Simulation summary

## quartz (SiO2) [P3221], Cu–S complex (Cu_i–S_O), charge +1
r2SCAN results
remark: such values missed their lab check
initial-state O 1s core-level shift ΔE_B with respect to the perfect crystal for the atom at 2.5 Å from the defect centre: 1.45 eV
initial-state O 1s core-level binding-energy shift relative to the perfect crystal (single atom 2.8 Å from the defect center, lower value of the 2 inequivalent sites at that distance): 0.90 eV
initial-state chemical shift of the oxygen 1s binding energy, referenced to the perfect lattice, for the atom with the higher value of 2 distinct kinds lying 2.8 Å from the centre of the defect: 1.39 eV
initial-state O 1s core-level shift ΔE_B with respect to the perfect crystal for the atom at 2.9 Å from the defect centre: 1.93 eV
initial-state O 1s core-level shift ΔE_B with respect to the perfect crystal for the atom at 3.0 Å from the defect centre: 1.00 eV
initial-state O 1s core-level shift ΔE_B with respect to the perfect crystal for the atom at 3.2 Å from the defect centre: 1.12 eV